According to r2SCAN meta-GGA, Ba2PdC4 (space group I4/mmm) has an E_f of -0.18 eV per atom. At the r2SCAN meta-GGA level, RbScO2 (space group No. 19) shows an E_f of -2.91 eV per atom. According to r2SCAN meta-GGA, TaSbO4 (space group Pna21) has an E_f of -2.42 eV per atom. At the r2SCAN meta-GGA level, NiInSn (space group No. 216) shows an E_f of -0.20 eV per atom. According to r2SCAN meta-GGA, Ti4Co9Al3 (space group I4/mmm) has an E_f of -0.48 eV per atom. At the HSEsol level, Mg31SnTe24S8 (space group No. 8) shows an E_f of -1.08 eV per atom. According to revTPSS, Ti3PtAuC2 (space group No. 10) has an E_f of -0.78 eV per atom. According to r2SCAN+rVV10, Cs2AgBiSe3 (space group P213) has an E_f of -0.82 eV per atom. According to r2SCAN+U, Cr2IrNb3O12 (space group No. 109) has an E_f of -2.51 eV per atom. At the r2SCAN meta-GGA level, Ni2ZnSi3 (space group No. 115) (without spin polarization) shows an E_f of -0.34 eV per atom. At the r2SCAN meta-GGA level, CsCl-type LaIn shows an E_f of -0.64 eV per atom. According to r2SCAN+rVV10, Rb4MgCl6 (space group No. 167) has an E_f of -2.30 eV per atom. At the r2SCAN meta-GGA level, TlNb2O5 (space group No. 62) shows an E_f of -2.47 eV per atom. At the r2SCAN meta-GGA level, GaIrO4 (space group Cmmm) shows an E_f of -1.33 eV per atom. At the r2SCAN meta-GGA level, Li2AgAuGa4O8 (space group P2/m) shows an E_f of -1.78 eV per atom. At the r2SCAN meta-GGA level, Al34(NH)4(NH2)N31 (space group No. 8) shows an E_f of -1.47 eV per atom.